First-principles data

compound, symmetry, system, functional, result, experimental value
CoPt8, #139, -, r2SCAN, minimum optical phonon frequency ω_min at the Γ point (imaginary modes negative) 92.60 cm⁻¹, -
InTi2, #63, -, HSE06, minimum optical phonon frequency ω_min at the Γ point (imaginary modes negative) 28.31 cm⁻¹, -
Hg2SeTe3Zn2, #156, -, LDA, minimum optical phonon frequency ω_min at the Γ point (imaginary modes negative) 20.86 cm⁻¹, -
Cl2Cs, #12, -, HSE06, minimum optical phonon frequency ω_min at the Γ point (imaginary modes negative) 22.40 cm⁻¹, -
I6LiRbTe, #149, -, HISS, minimum optical phonon frequency ω_min at the Γ point (imaginary modes negative) 22.13 cm⁻¹, -
CaK2MgP2, #115, -, PET-MAD-S 1.6 (machine-learned potential), minimum optical phonon frequency ω_min at the Γ point (imaginary modes negative) 84.72 cm⁻¹, -
ilmenite-type MgGeO3, R-3, -, r2SCAN, minimum optical phonon frequency ω_min at the Γ point (imaginary modes negative) 204.4 cm⁻¹; average high-frequency dielectric constant 3.379; n∞ (orientational average) 1.838; optical anisotropy Δn (ne − no) -0.081, "MgGeO3 (phase not stated): refractive index 1.759 (at 589 nm, greatest principal value)"
CaO3Sr2, #164, "biaxial ε∥ = +1%, (0001) plane", rigid-ion Morse (force field), minimum optical phonon frequency ω_min at the Γ point (imaginary modes negative) 109.3 cm⁻¹, -
BrCa2IO, #12, -, PBEsol, minimum optical phonon frequency ω_min at the Γ point (imaginary modes negative) 42.98 cm⁻¹; average high-frequency dielectric constant 3.623; n∞ (orientational average) 1.903, -
MgO2Zn, #21, -, r2SCAN, minimum optical phonon frequency ω_min at the Γ point (imaginary modes negative) 133.2 cm⁻¹; direction-averaged lattice contribution to the thermal conductivity at 300 K 27.90 W m⁻¹ K⁻¹; direction-averaged lattice contribution to the thermal conductivity at 300 K with every element isotopically pure 29.65 W m⁻¹ K⁻¹, -
InAl3BP5, R3m, -, GFN1-xTB (tight binding), minimum optical phonon frequency ω_min at the Γ point (imaginary modes negative) 41.69 cm⁻¹, -
SeTe4Zn5, #44, -, PET-OMat-S (machine-learned potential), minimum optical phonon frequency ω_min at the Γ point (imaginary modes negative) 39.98 cm⁻¹; direction-averaged lattice contribution to the thermal conductivity at 300 K 8.248 W m⁻¹ K⁻¹; direction-averaged lattice contribution to the thermal conductivity at 300 K with every element isotopically pure 8.459 W m⁻¹ K⁻¹, -